{"formula": "the gas-phase ligand exchange TiCpCl3 + SiH3N(CH3)2 → Ti(N(CH3)2)CpCl2 + SiH3Cl", "xc": "ωB97M-V//ωB97X-D3(BJ)", "κ_Eck at 100 °C for the highest-lying TS": 1, "κ_Eck at 200 °C for the highest-lying TS": 1, "κ_Eck at 300 °C for the highest-lying TS": 1, "κ_Eck at 400 °C for the highest-lying TS": 1}
{"formula": "gas-phase reaction between Si(OCH3)4 and atomic O yielding Si(OCH2)(OCH3)3 and OH by abstraction", "xc": "ωB97M-V//ωB97X-D3(BJ)", "κ_Eck at 100 °C for the highest-lying TS": 1.6, "κ_Eck at 200 °C for the highest-lying TS": 1.4, "κ_Eck at 300 °C for the highest-lying TS": 1.3, "κ_Eck at 400 °C for the highest-lying TS": 1.2}
{"formula": "oxidative addition MoBr4(g) + CH3CH2I(g) → Mo(C2H5)Br4I(g)", "xc": "ωB97M-V//ωB97X-D3(BJ) (ωB97X-V for some structures)", "remark": "spin-contaminated", "Eckart transmission coefficient at 100 °C for the highest-energy transition state of the singlet path": 1.1, "Eckart transmission coefficient at 200 °C for the highest-energy transition state of the singlet path": 1, "Eckart transmission coefficient at 300 °C for the highest-energy transition state of the singlet path": 1, "Eckart transmission coefficient at 400 °C for the highest-energy transition state of the singlet path": 1}
{"formula": "gas-phase oxidative addition Ru(Me-amd)2(CO) + SiH2Cl2 → Ru(Me-amd)2(SiH2Cl)Cl(CO)", "case": "Me-amd: N,N'-dimethylacetamidinate", "xc": "ωB97M-V//ωB97X-D3(BJ)", "κ_Eck at 100 °C for the highest-lying TS": 1, "κ_Eck at 200 °C for the highest-lying TS": 1, "κ_Eck at 300 °C for the highest-lying TS": 1, "κ_Eck at 400 °C for the highest-lying TS": 1}
{"formula": "abstraction reaction Cl + Cu(Me-amd) → HCl + Cu(CH3NC(CH2)NCH3) (gas phase)", "case": "Me-amd: N,N'-dimethylacetamidinate", "xc": "ωB97M-V//ωB97X-D3(BJ)", "κ_Eck at 100 °C for the highest-lying TS": 1, "κ_Eck at 200 °C for the highest-lying TS": 1, "κ_Eck at 300 °C for the highest-lying TS": 1, "κ_Eck at 400 °C for the highest-lying TS": 1}
{"formula": "gas-phase protolysis Sc(MeCp)3 + N2H4 → Sc(NH2NH)(MeCp)2 + MeCpH", "case": "MeCpH: 1-methylcyclopentadiene", "xc": "ωB97M-V//ωB97X-D3(BJ)", "κ_Eck at 100 °C for the highest-lying TS": 3.2, "κ_Eck at 200 °C for the highest-lying TS": 2.1, "κ_Eck at 300 °C for the highest-lying TS": 1.7, "κ_Eck at 400 °C for the highest-lying TS": 1.5}
{"formula": "gas-phase reaction WCl5 + cyclo[OSiH2OSiH2OSiH2OSiH2] → W(OSiH2OSiH2OSiH2OSiH2Cl)Cl4", "case": "second reactant: a molecular model of a siloxane ring of four Si; surface modeled: silica", "xc": "ωB97M-V//ωB97X-D3(BJ) (ωB97X-V for some structures)", "κ_Eck at 100 °C for the highest-lying TS": 1, "κ_Eck at 200 °C for the highest-lying TS": 1, "κ_Eck at 300 °C for the highest-lying TS": 1, "κ_Eck at 400 °C for the highest-lying TS": 1}
{"formula": "gas-phase ligand exchange Cu(hfac)(vtms) + BH3 → CuH(vtms) + BH2OC(CF3)(CHC(CF3)(O))", "case": "hfac: hexafluoroacetylacetonate, vtms: vinyltrimethylsilane, SiC5H12", "xc": "ωB97M-V//ωB97X-D3(BJ)", "κ_Eck at 100 °C for the highest-lying TS": 1, "κ_Eck at 200 °C for the highest-lying TS": 1, "κ_Eck at 300 °C for the highest-lying TS": 1, "κ_Eck at 400 °C for the highest-lying TS": 1}
{"formula": "gas-phase protonolysis Al(CH3CH(CH3)O)(CH3)2 + PH3 → Al(CH3CH(CH3)O)(CH3)(PH2) + CH4", "xc": "ωB97M-V//ωB97X-D3(BJ)", "κ_Eck at 100 °C for the highest-lying TS": 3.8, "κ_Eck at 200 °C for the highest-lying TS": 2.1, "κ_Eck at 300 °C for the highest-lying TS": 1.6, "κ_Eck at 400 °C for the highest-lying TS": 1.4}
{"formula": "vapor-phase exchange reaction [Nb(N(CH3)2)5] + Al(CH3)3 → [Nb(N(CH3)2)4(CH3)] + [Al(N(CH3)2)(CH3)2]", "xc": "ωB97M-V//ωB97X-D3(BJ)", "κ_Eck at 100 °C for the highest-lying TS": 1, "κ_Eck at 200 °C for the highest-lying TS": 1, "κ_Eck at 300 °C for the highest-lying TS": 1, "κ_Eck at 400 °C for the highest-lying TS": 1}
{"formula": "gas-phase protolysis Rh(CH2CHCHCH2)Cp + CH3OH → Rh(CH2CHCHCH2)(CH3O) + CpH", "xc": "ωB97M-V//ωB97X-D3(BJ)", "κ_Eck at 100 °C for the highest-lying TS": 1, "κ_Eck at 200 °C for the highest-lying TS": 1, "κ_Eck at 300 °C for the highest-lying TS": 1, "κ_Eck at 400 °C for the highest-lying TS": 1}
{"formula": "gas-phase oxidative addition MoHCp(CO)2 + Si2H6 → MoH(SiH3)2Cp(CO)2", "xc": "ωB97M-V//ωB97X-D3(BJ)", "κ_Eck at 100 °C for the highest-lying TS": 1, "κ_Eck at 200 °C for the highest-lying TS": 1, "κ_Eck at 300 °C for the highest-lying TS": 1, "κ_Eck at 400 °C for the highest-lying TS": 1}